Computed values

compound	case	theory	remark	result
oxygen loss from adsorbed HCHO (HCHO* → CH2* + O*) on the Rh(111) slab carrying 1.9 preadsorbed C5H4Me groups per nm²	1.57 nm² cell	RPBE//rev-vdW-DF2	the clean surface's cell may differ in width	energy of the transition state less that on the clean surface, both relative to the gas -0.01 eV
m-hafnium dioxide	Sn–Ta defect pair (Sn_Hf–Ta_Hf), charge -1, atom: O with 1 Ta at 1.90 Å, 1 Hf at 2.14 Å and 1 Sn at 2.32 Å, 1.9 Å from the defect	r²SCAN ΔSCF	such values missed their lab check	core-level O 1s binding-energy shift (relative to the same site in the perfect crystal) 0.01 eV; core-level O 1s binding-energy shift (relative to the mean over O's sites in the perfect crystal) -0.24 eV; initial-state part of the O 1s shift (relative to the same site in the perfect crystal) 0.36 eV; final-state (screening) part of the O 1s shift (relative to the same site in the perfect crystal) -0.35 eV